DFT results

With r²SCAN on HSE06 geometries, we obtain for interstitial H in ZrSiO4 (I41/amd) (charge 0, spin 1/2, about C1 symmetry, nucleus: Zr with 8 O at 2.16 to 2.34 Å and 1 H at 2.53 Å, with the most spin) (remark: not checked against measurements; this charge is never the stable one) a quadrupole interaction constant eQV_zz/h for zirconium-91 of -45.8 MHz.

Calculations on the complex formed by a Si substitutional on Hf and an O vacancy in HfZrO4 (Pc) (polar orthorhombic phase, Hf and Zr in alternate (001) planes, charge +1, spin 1/2, on the O site with 2 Hf and 2 Zr at a mean 2.19 Å, about C1 symmetry, nucleus: Zr with 6 O at 2.06 to 2.27 Å, 3.4 Å from the atom with the most spin) with HSE06 hybrid DFT (remark: not checked against measurements; this charge is never the stable one) yield a quadrupole interaction constant eQV_zz/h for zirconium-91 of 48.8 MHz and an EFG asymmetry (Vxx − Vyy)/Vzz of 0.84.

With DD-PBE0 on HSE06 geometries, we obtain for La on Zr's site next to Ti on Zr's site in monoclinic ZrO2 (P21/c) (charge 0, spin 1/2, about C1 symmetry, nucleus: Zr with 7 O at 2.01 to 2.35 Å, 2.16 Å from the atom with the most spin) (remark: a lower, rearranged state exists) a quadrupole interaction constant eQV_zz/h for zirconium-91 of -24.7 MHz and a spin density integrated over the atom's Voronoi cell of -0.004 electrons.

With r²SCAN on HSE06 geometries, we obtain for Ti on Hf's site next to Zr on Hf's site in monoclinic HfO2 (P21/c) (charge -1, spin 1/2, about C1 symmetry, nucleus: Zr with 7 O at 2.03 to 2.29 Å, part of the defect, 3.85 Å from the atom with the most spin) (remark: not checked against measurements) a quadrupole interaction constant eQV_zz/h for zirconium-91 of -29.0 MHz.

Calculations on the complex formed by a La substitutional on Al and a Zr substitutional on Al in α-Al2O3 (R-3c) (charge +2, spin 1/2, about C1 symmetry, nucleus: Zr with 6 O at 2.00 to 2.10 Å, part of the defect, 5.41 Å from the atom with the most spin) with r²SCAN on HSE06 geometries yield a quadrupole interaction constant eQV_zz/h for zirconium-91 of -29.8 MHz and a spin density integrated over the atom's Voronoi cell of 0.000 electrons.